| crystal | symmetry | functional | result |
|---|---|---|---|
| Sn2CuNi8Ag | P3m1, trigonal | AM05 | near-Fermi-level density of states (DOS, window half-width ≈ 0.4 eV) 1.151 states/eV per atom |
| Zn2Ta | Fd-3m, cubic | r2SCAN meta-GGA | ν_H 0.238; longitudinal wave speed c_L in a polycrystal 5.132 km s⁻¹; transverse elastic wave velocity in the polycrystal 3.008 km s⁻¹; elastic Debye temperature θ_D 406.9 K |